First-principles data

LDA predicts that the (1 0 0) surface plane of YNiP2 (space group I-4m2, tetragonal) (5.7 Å film) (remark: doubtful: it includes the strain energy of another functional's geometry) has a specific surface energy of 1.9 J m-2.